First-principles data

According to r2SCAN, Li₁₀SiP₂S₁₂ (space group P4₂mc, no. 105) has a direction-averaged hole mass mh (harmonic mean) of 2.702 m_e.
According to mBJ, Pb₃WO₆ (space group Fm3̄m, no. 225) (at p = 3 GPa) has a direction-averaged hole mass mh (harmonic mean) of 0.321 m_e.